DFT results

With r2SCAN+rVV10, we obtain for K4HgP2 [R-3m] a ΔH_f of -0.48 eV atom⁻¹.